First-principles data

oxygen vacancy near the interface of germanium (001) with GeO2, z = 0.1 Å into a-GeO2 (z = 0 at interface 2), bonding neighbors: 2 Ge by HSE06 (remark: one site in one model; one charge is only metastable; this method missed its lab check; includes rebonding) → mass-weighted displacement ΔQ between the charge states (0/-1) 14.9 amu^½ Å
gas-phase dissociative electron attachment e⁻ + Mg(allyl)2 → Mg(allyl) + allyl⁻ by r²SCAN-D4//ωB97X-D3(BJ) (remark: not checked against measurements) → thermochemical threshold energy at 0 K 1.67 eV
a Ga dangling bond (backed by two As and one O) near the interface of Al2O3 on Ga-terminated GaAs(001), 0.5 Å into the GaAs from interface 2, the lower cation-terminated (001) face of GaAs against Al2O3, total charge +1, reaction: Ga-H + H in a bond of the channel → bare Ga + H2 by r²SCAN (remark: one path at one site in one model; the bonds that change differ from those named; not checked against measurements) → energy of the transition state relative to the neutral dangling bond alone, H2 in the gas and a hole at the valence edge of GaAs 0.64 eV, energy of the final state relative to the neutral dangling bond alone, H2 in the gas and a hole at the valence edge of GaAs -0.46 eV
HfO2/SiO2 on Si0.5Ge0.5(001) strained to Si, Si atom (bonded to 3 Si at 2.33 to 2.39 Å and 1 Ge at 2.40 Å; 1.7 Å into the Si0.5Ge0.5 from the Si0.5Ge0.5/SiO2 interface at the channel's lower face) in a stack by PBEsol ΔSCF on HSE06 geometries (remark: atoms' shifts narrowly missed their lab check; one small model of the interface; the alloy is an ordered stand-in; the frozen core made Si's shifts 12% too large in test molecules) → core-level Si 2p binding-energy shift (relative to the mean line inside the Si0.5Ge0.5) -0.13 eV, initial-state part of the Si 2p shift (relative to the mean line inside the Si0.5Ge0.5) -0.26 eV, final-state (screening) part of the Si 2p shift (relative to the mean line inside the Si0.5Ge0.5) 0.13 eV
hydroxylated α-Al2O3(0001) with 15.3 bridging OH/nm², reaction O-H* + O-Hf(OH)3* → (O)2Hf(OH)2* + H2O (condensation; following O-H* + HfCl4 → O-HfCl3* + HCl and then O-HfCl3* + H2O → O-HfCl2(OH)* + HCl and then O-HfCl2(OH)* + H2O → O-HfCl(OH)2* + HCl and then O-HfCl(OH)2* + H2O → O-Hf(OH)3* + HCl; the grafted Hf is bonded to one O and two OH of the surface), surface supercell of 1.37 nm² by ωB97M-V//r²SCAN+rVV10 (remark: not checked against measurements) → reaction energy (to the separated products) 1.72 eV, reaction energy (to the separated products, at the best site found) 1.55 eV, reaction energy (to the adsorbed products, before desorption) 0.31 eV, desorption energy of the gaseous product 1.40 eV
gaseous Sn(OtBu), name: (tert-butoxo)tin by B2GP-PLYP-D3(BJ)//ωB97X-D3(BJ) (remark: not checked against measurements) → vertical ionization energy 6.39 eV, adiabatic ionization energy 6.14 eV, vertical electron affinity 0.69 eV, adiabatic electron affinity 0.85 eV, anion vertical detachment energy 0.93 eV
AlN in the layered hexagonal phase, with the layers constrained to be flat, variable-cell relaxation to zero stress by PBEsol (remark: not checked against measurements) → energy relative to the wurtzite phase 184.7 meV per formula unit
the reaction RhHF5* + H* → RhF5* + H2* on Rh(111) by harmonic transition-state theory on r²SCAN+rVV10//rev-vdW-DF2 (remark: the same calculation in rev-vdW-DF2 missed its lab check on barriers; only an estimate, as no saddle converged; the slab's lower magnetic state isn't used) → log10 of the forward rate constant in s⁻¹ (200 °C, per site at unit coverages) 6.2, log10 of the forward rate constant in s⁻¹ (300 °C, per site at unit coverages) 7.4, log10 of the forward rate constant in s⁻¹ (400 °C, per site at unit coverages) 8.3, log10 of the backward rate constant in s⁻¹ (300 °C, per site at unit coverages) 4.1
regular Si-N bond near the interface of Si2N2O on Si(001), 2.2 Å into the amorphous Si2N2O from interface 1, total charge 0, reaction: Si-N + HF → Si-F + H-N by HSE06 + transition-state theory with a kT/h prefactor (remark: one path at one site in one model; the bonds that change differ from those named; may include a change elsewhere in the stack; more than one step, with one saddle converged; not checked against measurements) → log10 of the zero-point-corrected forward rate per second (at 125 °C) 5.8, log10 of the zero-point-corrected forward rate per second (at 400 °C) 8.9, log10 of the zero-point-corrected reverse rate per second (at 125 °C) -17.5, log10 of the zero-point-corrected reverse rate per second (at 400 °C) -4.9
amorphous In-Ga-Zn oxide (In:Ga:Zn = 3:1:1), Zn atom (bonded to 4 O at 1.97 to 2.05 Å), defect-free, quenched sample 3 by LAK on r²SCAN geometries (remark: such values missed their lab check; a learned potential made the glass) → quadrupole coupling C_Q of ⁶⁷Zn -10.0 MHz
m-HfO2(-111) fluorinated to 18.3 F per nm², reaction Hf* + 4 F* + 4 Si(CH3)3(OCH3)(g) → Hf vacancy + Hf(OCH3)4(g) + 4 SiF(CH3)3(g) at a top Hf atom (originally bonded to already come out onto the surface, 6.3 Å from its site, and has 6 F), rebuilt surface structure, A_cell = 1.31 nm² by rev-vdW-DF2//r²SCAN+rVV10 (remark: r2SCAN+rVV10 missed its lab check on which materials etch; the surface has many rebuilt forms, and lower ones may exist; the surface is metastable, as it has a lower form) → overall reaction energy per atom removed 2.01 eV
a CuInP2S6-type monolayer of CuInP2Se6 at the transition state of uniform reversal with its dipole opposite to the polar form's, the polar form is taken with its dipole pointing up, in an applied vertical field D/ε0, positive upward, atoms held fixed by PBEsol (remark: not checked against measurements) → energy relative to its polar form at -2 V/nm 48.31 meV per 10-atom cell, energy relative to its polar form at -1 V/nm 55.48 meV per 10-atom cell, energy relative to its polar form at -0.4 V/nm 59.86 meV per 10-atom cell, energy relative to its polar form at 0 V/nm 62.80 meV per 10-atom cell, energy relative to its polar form at 0.4 V/nm 65.76 meV per 10-atom cell, energy relative to its polar form at 1 V/nm 70.25 meV per 10-atom cell
Cl-capped silicon (100)-(2×1) surface, one Cl on each atom of the dimers, aniline adsorbed, supercell area of 1.18 nm² by r²SCAN+rVV10 → shortest distance from the molecule's C to the surface's Cl 3.28 Å
one added water molecule (whole or as two hydroxyls) in amorphous In-Ga oxide (In:Ga = 2:1), at a site beside a void where it rests at charge 0 as a whole molecule, with O bonded to In at 2.39 Å by HSE06 (relaxed in HSE06) (remark: a learned potential made the glass; not checked against measurements, and a related check on crystals missed; one site in one model) → energy as two hydroxyls less that as the whole molecule 0.02 eV
amorphous In-Zn-O with In:Zn = 1:1, O atom (bonded to 2 In and 1 Zn at 2.05 to 2.14 Å), pristine, quenched model 1 by r²SCAN (remark: such values missed their lab check; a learned potential made the glass) → quadrupole coupling C_Q of ¹⁷O 5.13 MHz, field-gradient asymmetry η 0.20
Al solute atom at the [1-10]-axis Σ11 symmetric tilt CSL boundary on the (113) plane of fcc Cu, area per solute atom of 0.85 nm² by RPBE (remark: only its sign in r2SCAN was checked against measurements) → Rice-Wang change in the work of separation per solute atom (negative if embrittling) (solute left where the cleavage finds it) 0.17 eV